Simulation summary

[r2SCAN+rVV10] single Ru adatom on Ru(0001) with 25% of the surface-layer atoms replaced by Pt (remark: the added element's arrangement is assumed): shortest distance to an Ru atom at the most stable adsorption site = 2.34 Å, h_ad at the global-minimum site (zero at the clean surface's outermost atom) = 1.52 Å, Bader charge at the most stable site = 0.01 e, absolute Hirshfeld spin moment of the adatom at its most stable site = 0.00 μB